Calculated properties

## Tl4SnTe2Se (I4/mcm)
r2SCAN+rVV10 results
bulk modulus: 36 GPa

## Na2TaWO6 (R-3)
r²SCAN results
density: 7.20 g/cm³
energy above competing phases: 22 meV/atom
cohesive energy: 6.09 eV/atom
states at Fermi level: 0.17 per eV per atom

## Ta2W3Si10 (I4/mmm)
r2SCAN, with independent particles results
film's extinction coefficient k at 365 nm: 2.43
film's refractive index n at 365 nm: 4.08

## Ag2AuSb (#139)
r2SCAN, from the Fermi surface results
mean plasma frequency: 7.16 eV

## Zn3Ge2As4P2H4 (#122)
r2SCANh results
theoretical least direct gap: 1.94 eV
theoretical band gap with spin-orbit coupling: 1.89 eV
density: 4.30 g/cm³
energy above competing phases: 71 meV/atom

## Sc5Ta2B12 (Immm), (116) surface
r²SCAN results
surface energy: 2.65 J/m2

## NaBa4Be2Zr2B6O18Cl3 (#102)
r²SCAN results
density: 3.83 g/cm³
energy above competing phases: 90 meV/atom
cohesive energy: 6.28 eV/atom

## LuNbO3 (#4)
r²SCAN results
theoretical Kane energy of the transition across the least direct gap: 1.16 eV